Computed values

Calculations on Sb$_{2}$SiSe$_{7}$ (P1) with r²SCAN+rVV10 yield an area-normalized exfoliation energy of 16.9 meV Å⁻².
Calculations on InGaSbSe (P-3m1) (orbitals: Ga In Sb Se) with r²SCAN+rVV10 yield an area-normalized exfoliation energy of 16.5 meV Å⁻², a relative Ga-s weight at the valence band edge of the isolated layer of 0.00 %, a Ga p contribution to the monolayer valence band maximum of 17 %, a relative In-s weight at the valence band edge of the isolated layer of 0.00 %, an In p contribution to the monolayer valence band maximum of 1 % and a relative Sb-s weight at the valence band edge of the isolated layer of 0.00 %.
Calculations on NbSiSe$_{3}$ (R-3) with r²SCAN+rVV10 yield an area-normalized exfoliation energy of 20.1 meV Å⁻².
With r²SCAN+rVV10, we obtain for the vanadium telluride V$_{3}$Te$_{2}$ (I4/mmm) an area-normalized exfoliation energy of 28.0 meV Å⁻².
Calculations on the zinc sulfide ZnS$_{2}$ (P6$_{3}$/mmc) with r²SCAN+rVV10 yield an area-normalized exfoliation energy of 27.1 meV Å⁻², a depth of the highest occupied state below the vacuum level in an isolated layer of 5.03 eV, a net magnetic moment per unit area of a freestanding monolayer of 0 μB per nm², a calculated minimum vertical gap of the isolated monolayer minus its band gap of 0.00 eV and a calculated bandgap difference ΔE$_{g}$ (isolated layer minus bulk crystal) of 0.88 eV.
With r²SCAN+rVV10, we obtain for ordered BiSbTe$_{0.5}$Se$_{2.5}$ (Pm) an area-normalized exfoliation energy of 19.1 meV Å⁻², a depth of the highest occupied state below the vacuum level in an isolated layer of 5.68 eV, a net magnetic moment per unit area of a freestanding monolayer of 0 μB per nm², a calculated minimum vertical gap of the isolated monolayer minus its band gap of 0.32 eV and a calculated bandgap difference ΔE$_{g}$ (isolated layer minus bulk crystal) of 0.53 eV.